{"compound": "Cs2PdBr6", "space_group": "P63mc", "method": "HSEsol", "computed direct gap E_g^dir [eV]": 2.07, "crystallographic density D_x [g/cm³]": 4.75, "energy relative to competing phases [meV atom⁻¹]": 18}